Simulation summary

At the r²SCAN level, MoOsTa2 [Fm-3m] shows a D(E) averaged from about 0.2 eV below to about 0.2 eV above EF of 0.230 states/eV per atom, a mean magnitude of the group velocity on the Fermi surface of 5.278 10⁵ m/s, a VRH shear modulus G of 143.5 GPa, a polycrystalline Young's modulus (Hill) of 367.8 GPa, an elastic constant C11 of 530.7 GPa and an elastic constant C12 of 154.9 GPa.
According to GGA-PBEsol, RuB2 [Pmmn] has a D(E) averaged from about 0.2 eV below to about 0.2 eV above EF of 0.218 states/eV per atom.
At the r²SCAN level, Hf2Ni2Au [P4/mbm] (-3% biaxial strain in the (100) plane, other dimensions held) shows a D(E) averaged from about 0.2 eV below to about 0.2 eV above EF of 0.447 states/eV per atom and a direction-averaged in-plane stress σip (positive for tension) of -13.94 GPa.
According to GGA-PBEsol, AlAu3 [I4/mmm] (using the Pd3Al cell parameters) has a D(E) averaged from about 0.2 eV below to about 0.2 eV above EF of 0.274 states/eV per atom and a mean magnitude of the group velocity on the Fermi surface of 11.99 10⁵ m/s.
At the LDA (VWN) level, MgN5Zr4 [I4/m] shows a D(E) averaged from about 0.2 eV below to about 0.2 eV above EF of 0.227 states/eV per atom.
According to BEEF-vdW, CuFe2Zr3 [Cmmm] (ε_biax = -1% in the (001) plane) has a D(E) averaged from about 0.2 eV below to about 0.2 eV above EF of 0.715 states/eV per atom.
According to optB88-vdW, Ba2PtCu [R3m] (-2.25% biaxial strain in the (0001) plane) has a D(E) averaged from about 0.2 eV below to about 0.2 eV above EF of 0.931 states/eV per atom, a mean magnitude of the group velocity on the Fermi surface of 3.015 10⁵ m/s, an E_strain of 8.376 meV per atom and a direction-averaged in-plane stress σip (positive for tension) of -1.659 GPa.
At the rVV10 level, HfNbSe3Te [P3m1] shows a D(E) averaged from about 0.2 eV below to about 0.2 eV above EF of 0.505 states/eV per atom, a VRH shear modulus G of 23.92 GPa, a polycrystalline Young's modulus (Hill) of 59.08 GPa, an elastic constant C11 of 107.6 GPa, an elastic constant C12 of 24.23 GPa and an elastic constant C13 of 12.91 GPa.
At the BEEF-vdW level, CuLa3 [Cmcm] shows a D(E) averaged from about 0.2 eV below to about 0.2 eV above EF of 1.290 states/eV per atom.
At the r2SCAN+rVV10 level, Ag5Mg4Zr [P4/mmm] (ε_biax = -1% in the (110) plane) shows a D(E) averaged from about 0.2 eV below to about 0.2 eV above EF of 0.455 states/eV per atom.
At the HSE level, Al4Co3Cu [P3m1] (using the Co3CuIn4 cell parameters) (remark: doubtful: a control may not isolate what it is meant to, or may not be quite as described) shows a D(E) averaged from about 0.2 eV below to about 0.2 eV above EF of 0.377 states/eV per atom, a spin polarization P close to the Fermi level of -16.63 % and a maximum spin magnetic moment on a single atom of 2.218 μB.
According to GGA-PBEsol, MoMnFeZn [F-43m] (-3% biaxial strain in the (001) plane) has a D(E) averaged from about 0.2 eV below to about 0.2 eV above EF of 0.969 states/eV per atom, a mean magnitude of the group velocity on the Fermi surface of 1.843 10⁵ m/s, a spin polarization P close to the Fermi level of -67.57 %, a maximum spin magnetic moment on a single atom of 0.675 μB, a magnetocrystalline anisotropy energy (positive for an easy axis) of 0.013 meV per atom and an E_MCA/V (easy axis positive) of 0.172 MJ/m³.
According to GGA-PBEsol, Co2PdRu [P21/m] has a D(E) averaged from about 0.2 eV below to about 0.2 eV above EF of 1.140 states/eV per atom, a spin polarization P close to the Fermi level of -29.65 % and a maximum spin magnetic moment on a single atom of 1.788 μB.
According to r2SCAN+SOC, Au2Pb5 [R-3m] (0.5 GPa) has a D(E) averaged from about 0.2 eV below to about 0.2 eV above EF of 0.485 states/eV per atom.
At the rMGGAC level, Ru2PtAl3 [P4/mmm] (at 20 GPa) shows a D(E) averaged from about 0.2 eV below to about 0.2 eV above EF of 0.352 states/eV per atom.
According to TM, NaCl-type SZn has a D(E) averaged from about 0.2 eV below to about 0.2 eV above EF of 0.164 states/eV per atom, a mean magnitude of the group velocity on the Fermi surface of 2.980 10⁵ m/s and a total energy with respect to the P63mc structure of 203.1 meV per atom.
At the rSCAN level, LaZrPd6 [P4/mmm] (+1.5% uniaxial strain along [100]) shows a D(E) averaged from about 0.2 eV below to about 0.2 eV above EF of 0.184 states/eV per atom.
At the PBEsol+SOC level, Nb3Si2 [P4/mbm] shows a D(E) averaged from about 0.2 eV below to about 0.2 eV above EF of 0.697 states/eV per atom.
According to GGA-PBEsol, CrN3TiV [P3m1] (remark: not the ground state) has a D(E) averaged from about 0.2 eV below to about 0.2 eV above EF of 0.571 states/eV per atom, a spin polarization P close to the Fermi level of 4.99 %, a VRH shear modulus G of 178.3 GPa, a polycrystalline Young's modulus (Hill) of 445.6 GPa, an elastic constant C11 of 546.1 GPa and an elastic constant C12 of 179.3 GPa.
At the revTPSS level, Mg2Y3 [P4/mmm] (at 6 GPa) shows a D(E) averaged from about 0.2 eV below to about 0.2 eV above EF of 1.211 states/eV per atom.
At the MS2 level, L12 Ni3Fe [Pm-3m] shows a D(E) averaged from about 0.2 eV below to about 0.2 eV above EF of 0.620 states/eV per atom, a mean magnitude of the group velocity on the Fermi surface of 3.837 10⁵ m/s, a spin polarization P close to the Fermi level of -56.90 % and a maximum spin magnetic moment on a single atom of 3.065 μB. In experiments on it, the ordered moment is 3 μB (for Fe, ordered alloy, approximate value, neutron scattering).
At the LDA level, Al4Co5Ta [P4/mmm] shows a D(E) averaged from about 0.2 eV below to about 0.2 eV above EF of 0.401 states/eV per atom.
According to GGA-PBEsol, BHf4P3 [Pm-3m] has a D(E) averaged from about 0.2 eV below to about 0.2 eV above EF of 0.359 states/eV per atom.
At the optB86b-vdW level, Lu2SeSi [R-3m] (using the Sc2SiSe cell parameters) shows a D(E) averaged from about 0.2 eV below to about 0.2 eV above EF of 0.252 states/eV per atom and a mean magnitude of the group velocity on the Fermi surface of 5.251 10⁵ m/s.